Crystal; Functional; Nearest-neighbour Mo_ads–Si_surf distance [Å]; Minimum Mo-Mo bond length between adsorbate and surface [Å]; Internal Mo-C bond length of the adsorbate [Å]; Internal C-O bond length of the adsorbate [Å]
Mo(CO)3 adsorbed on Si-terminated tetragonal MoSi2(112); rev-vdW-DF2; 2.69; 3.31; 2.00; 1.16